At the HSE level, one N atom replacing one O atom in amorphous In-Ga-Zn oxide (In:Ga:Zn atomic ratio 3:1:2) (where the removed O had bonds to Ga (1.88 Å), Zn (2.01 Å) and In (2.10 and 2.16 Å)) (remark: a learned potential made the glass; not checked against measurements, and a related check on crystals missed; the RPA puts such levels lower in energy; one site in one model; may include the glass's own relaxation) shows a (+/-) transition level below the conduction band of 0.41 eV.